Formula, Symmetry, Method, Result
Co₃H₈N₂₂, "P2₁/c, #14", r2SCAN meta-GGA, formation energy 0.25 eV/atom
CdF₈Pb₂Sr, "Pmmm, #47", r2SCAN shifted to the HSE06 gap, onset of direct absorption at 1 per μm 5.79 eV; computed onset above band gap 0.71 eV; onset of direct absorption at 10 per μm 6.02 eV; direct absorption at 589 nm 0.00 per μm; efficiency of an ideal solar cell 0.5 μm thick by direct absorption 0.0 %
O₇Re₂, "P2₁2₁2₁, #19", r2SCAN+rVV10, nearest neighbours (Re–O) 1.69 Å
CaCl₈Na₂U, "P2/m, #10", r2SCAN+U, hole mass (at 2° from c) 17 m_e; hole mass (at 2° from the normal to the bc plane) 48 m_e